First-principles data

## isolated Mo adatom on strained Al(111) (in-plane εxx = εyy = −3%)
r2SCAN+rVV10 results
remark: the adatom is metastable, as it's lower once it enters or rearranges the surface; functionals disagree on its spin
exchange-reaction energy with a surface atom: -2.941 eV

## indium gallium oxide (amorphous, 1 In per 1 Ga), O atom (bonded to 1 In and 2 Ga; 2.86 Å from the defect) at interstitial H (charge -1; as a hydroxyl; nearest metals In at 2.4 Å, Ga at 2.6 Å, In at 2.8 Å, Ga at 3.1 Å and Ga at 3.3 Å)
LAK on r2SCAN geometries results
remark: such values missed their lab check; a learned potential made the glass; metals trap two of the electrons, and in HSE06 such forms are almost never as stable as charge +1
oxygen-17 quadrupolar coupling C_Q: 3.41 MHz

## β-Si₃N₄(0001) substrate with reactive-site densities of 6.0 NH₂/nm² and 6.0 NH/nm², reaction N-H* + V(NMe2)4 → N-V(NMe2)3* + HNMe2 (first ligand exchange), surface supercell of 1.50 nm²
transition-state theory on rev-vdW-DF2//r2SCAN+rVV10 results
remark: r2SCAN+rVV10 missed its lab check on barriers
log10 k (s⁻¹) for barrier crossing from the adsorbed state, 100 °C: -5.6
log10 k (s⁻¹) for barrier crossing from the adsorbed state, 200 °C: -1.8
log10 k (s⁻¹) for barrier crossing from the adsorbed state, 300 °C: 0.7
log10 k (s⁻¹) for barrier crossing from the adsorbed state, 400 °C: 2.4

## a free-standing (0001) film of 6 cation layers cut from wurtzite (P63mc) ZnO, 2×2 cell, with 4 × (Cl⁻ added on the positive face and H⁺ added on the negative face) per 36 Å² cell
r2SCAN+rVV10 results
remark: not checked against measurements
deviation of the cation interplanar spacing d_1,2 from its bulk value (planes indexed from the surface with positive polarization charge): 1.2 %
deviation of the cation interplanar spacing d_2,3 from its bulk value (planes indexed from the surface with positive polarization charge): 0.2 %
deviation of the cation interplanar spacing d_3,4 from its bulk value (planes indexed from the surface with positive polarization charge): 0.3 %
deviation of the cation interplanar spacing d_4,5 from its bulk value (planes indexed from the surface with positive polarization charge): 0.3 %
deviation of the cation interplanar spacing d_5,6 from its bulk value (planes indexed from the surface with positive polarization charge): 0.1 %

## ordered Hf₀.₅Zr₀.₅O₂ (space group Pc), W_Hf-Sr_Hf associate, polar orthorhombic phase, Hf and Zr in alternate (001) planes, charge -2, spin 1, about C1 symmetry, nucleus: Hf with 7 O at 2.04 to 2.24 Å, 3.47 Å from the atom with the most spin
DD-PBE0 on HSE06 geometries results
remark: hardly checked against measurements for such a metal; the isotropic part lacks core polarization
isotropic component of the ¹⁷⁷Hf hyperfine tensor: 7.30 MHz
axial part (A∥ − A_iso)/2 of the ¹⁷⁷Hf hyperfine tensor: 0.31 MHz

## aqueous cleavage of the Si-As bond of SiF3-AsH2 (a cluster model of arsenic-doped silicon) by HF, explicit solvation by 3 further H2O, 1 mol dm⁻³ etchant, associative mechanism as an alternative to the lowest route found
DLPNO-CCSD(T)/CBS//B3LYP-D4 plus ωB97M-V/SMD solvation results
remark: this method missed its lab check; a structure keeps a stray imaginary mode
Gibbs free energy barrier at 25 °C (largest rise from the reactants or any preceding minimum): 58.3 kJ mol⁻¹

## a-Hf₂Si₂O₅N₂, reaction Hf-O + H2 → Hf-H + H-O of one molecule with one Hf-O bond, for cleavage of one typical 2.17 Å bond between the attacked Hf center with 6 O and 1 N ligands and a leaving O shared by 1 Si and 2 Hf at 98 and 121 degrees to that bond
rev-vdW-DF2 on r2SCAN+rVV10 geometries results
remark: barely checked against measurements; a learned potential made the glass; other bonds change too; probably about 0.2 eV too low, to judge by coupled cluster on molecules; the search is unsure in glasses with a metal; the attacked bond doesn't fully break
reaction barrier measured from the free molecule and the empty glass: 1.95 eV

## aqueous Si–Br bond breaking by H2O with HF as promoter in Si(SiH₃)₃–Br (cluster model for Si following halogen-based etching), plus 3 explicit H2O, etchant conc. 1 M, proceeding associatively
ωB97M-V/SMD//B3LYP-D4 results
remark: this method missed its lab check; another of the molecules may react from a side branch more easily; rough, as its top isn't a saddle
in vacuo electronic energy contribution to the free energy of activation at 25 °C: -4.6 kJ mol⁻¹
implicit-solvent correction to the activation free energy at 25 °C: -25.7 kJ mol⁻¹
vibrational zero-point term in the activation Gibbs energy at T = 25 °C: 9.2 kJ mol⁻¹
thermal enthalpy component of the free energy barrier at 25 °C: -0.4 kJ mol⁻¹
-TΔS term in the Gibbs free energy barrier at 25 °C: 55.4 kJ mol⁻¹

## InP (indium monophosphide) (space group F4̄3m), ordered alloy with Al substituting for 1 of 8 In atoms, neutral In₇AlP₈ supercell, space group F4̄3m
RPBE results
average lattice parameter a referred to the host unit cell: 5.954 Å

## adsorbate-free Ru(0001), band of the Mo-O stretch of O bonded to Mo (one mode per cell) at the reacting site after the step MoO2Cl* → MoO2* + Cl* (earlier: MoO2Cl2 dissociates at its bond to Cl), simulation cell of 1.0 nm²
GGA-PBEsol results
remark: such values missed their lab check in r2SCAN+rVV10; the product may have lower forms
wave number (harmonic): 951 cm⁻¹

## polar orthorhombic (Pca21) HfO2 with Ca on 3.12% of the cation sites and W on 3.12% of the cation sites, stress-free, one quasi-random Hf30CaWO64 cell
r2SCAN+rVV10 results
remark: not checked against measurements
direction-averaged optical permittivity: 4.78

## monoclinic hafnium(IV) oxide (space group P2₁/c), Zr_Hf-Y_Hf associate, charge 0, spin 1/2, about C1 symmetry, nucleus: O with 3 Hf at 2.05 to 2.17 Å, 2.62 Å from the atom with the most spin
r2SCAN on HSE06 geometries results
remark: in a test radical the isotropic part was over 25% off the all-electron value
¹⁷O hyperfine coupling (Axx + Ayy + Azz)/3: -20.0 MHz
¹⁷O anisotropic hfi parameter (A∥ − a)/2: -18.3 MHz

## gallium zinc oxide (amorphous, 2 Ga per 1 Zn), Zn atom (bonded to 4 O; 3.65 Å from the defect) at interstitial H (charge -1; as H on metal; nearest metals Zn at 1.7 Å, Ga at 1.7 Å, Ga at 2.8 Å, Ga at 3.0 Å and Ga at 3.4 Å)
LAK on r2SCAN geometries results
remark: such values missed their lab check; a learned potential made the glass; usually not the lowest form at this charge
nuclear quadrupole coupling constant C_Q of ⁶⁷Zn: 22.5 MHz

## 4H-carborundum, F_C-As_Si associate, 4H polytype, charge +1, spin 1/2, on the hexagonal site of Si and the quasi-cubic site of C, about C1 symmetry, nucleus: Si with 4 C at 1.88 to 1.90 Å, 3.11 Å from the atom with the most spin
DD-PBE0 on HSE06 geometries results
Voronoi spin population of the atom: 0.011 electrons

## amorphous In2O3, In atom (bonded to 4 O; 2.02 Å from the defect) at an O vacancy (charge 0; the missing O was bonded to 3 In; nearest metals In at 1.9 Å, In at 2.0 Å, In at 2.3 Å, In at 2.5 Å and In at 3.4 Å)
HSE06 on r2SCAN geometries results
remark: such values missed their lab check, which had only other elements; a learned potential made the glass; it may ionize in a larger cell; includes a lasting rearrangement of the glass
nuclear quadrupole interaction constant C_Q(¹¹⁵In): -187 MHz

## SiO2 on Si3N4, Si atom (bonded to 4 N at 1.73 to 1.80 Å; 1.7 Å from the defect's centre; 3.8 Å into the amorphous Si3N4 from the interface) at an N dangling bond (backed by two Si) (charge 0; spin moment 1 μB; 4.4 Å into the amorphous Si3N4 from the interface) in a stack
HSE results
remark: one small model of the interface
ground-state intrinsic atomic orbital charge q_IAO of Si: 1.49 e

## Hf₀.₅Zr₀.₅O₂ in space group Pca2₁ (No. 29), (101) epitaxial film, biaxial strain of -2%, alloy modelled by one Hf₁₆Zr₁₆O₆₄ SQS, spatially uniform switching where the spacer layers turn polar and the polar layers turn into spacers
DFT-LDA results
remark: the same calculation in r2SCAN+rVV10 missed its lab check; real films switch at far lower fields
Ec (intrinsic, max. path slope, forward): 13.2 MV/cm
intrinsic coercive field from the maximum slope of the switching path, backward: 15.0 MV/cm

## c-boron nitride, Mg_B-C_B associate, charge -2, C1 symmetry, atom: the defect's C, with 3 N and 1 B as neighbours
r²SCAN results
maximum eigenvalue of the atom's 3×3 on-site Hessian block (all other atoms frozen): 55.5 eV/Å²
self-force constant along the middle principal axis with the rest of the lattice frozen: 39.8 eV/Å²
lowest eigenvalue of the single-atom Hessian (all other atoms frozen): 28.7 eV/Å²

## low-density a-InGaZnO₄ model with ρ = 4.75 g·cm⁻³, In atom (bonded to 5 O; to 6 O without the defect; 2.25 Å from the defect) at an O vacancy (charge +2; the missing O was bonded to 3 In and 1 Ga; nearest metals In at 2.0 Å, In at 2.2 Å, Ga at 2.4 Å, In at 2.8 Å and Zn at 3.6 Å)
LAK on r2SCAN geometries results
remark: such values missed their lab check, which had only other elements; a learned potential made the glass; includes a lasting rearrangement of the glass
nuclear quadrupole interaction constant C_Q(¹¹⁵In): -108 MHz

## gas-phase dissociative ionization e⁻ + NbCl4(OtBu) → NbCl3(OtBu)⁺ + Cl + 2 e⁻
PBE0-D3(BJ)//ωB97X-D3(BJ) results
remark: not checked against measurements
thermodynamic energy threshold E_thr at 0 K: 9.93 eV

## zinc-blende Si₀.₅Ge₀.₅, Oᵢ-Fᵢ associate, an ordered alloy, charge 0, spin 1/2, about Cs symmetry, nucleus: Ge with 3 Si at 2.38 to 2.40 Å and 1 O at 2.61 Å, with the most spin
DD-PBE0 on HSE06 geometries results
remark: this charge is never the stable one; sensitive to the k-mesh
Voronoi spin population of the atom: 0.300 electrons

## the second intermediate in the aqueous cleavage of the Ga-O bond of Ga(OH)2(H2O)-OSn(OH)3 (a cluster model of an oxide of In, Ga, Zn or Sn, such as IGZO or ITO) by HF2⁻, 3 further explicit waters, etchant at 1 mol/L, a path on which the metal first binds the new group; at this point: with the bond whole and a new group other than water on the metal
B3LYP-D4/C-PCM results
interatomic distance r(Ga-O) for the bond to the departing group: 1.954 Å

## amorphous SiBCN with 8% H (modelled as Si28B24N54C8H10), reaction B-N + CH3OH → B-OCH3 + H-N of one molecule with one B-N bond, at one 1.44 Å bond picked as typical, with the attacked B bonded to 2 N and 1 C, and the leaving N to 2 B and 1 Si at angles of 117° and 121° to the bond
transition-state theory on r2SCAN+rVV10 results
remark: not checked against measurements; the glass is a bond-switching model; other bonds change too; the attacked bond doesn't fully break; no tunnelling or back reaction
pre-exponential factor including the ZPE term at 25 °C (log10 of the value in s⁻¹): 13.6
pre-exponential factor including the ZPE term at 400 °C (log10 of the value in s⁻¹): 12.6
pre-exponential factor including the ZPE term at 900 °C (log10 of the value in s⁻¹): 12.3

## W adatom on pseudomorphic 2 ML Pd/Cu(100)
GGA-PBEsol results
remark: the same calculation in r2SCAN+rVV10 missed its lab check on metal adatoms; the adatom is metastable, as it's lower once it enters or rearranges the surface; the adatom is partly embedded, or the surface buckles under it; the added element's arrangement is assumed
adatom adsorption energy, E_ads = E(slab+atom) − E(slab) − E(atom): -8.657 eV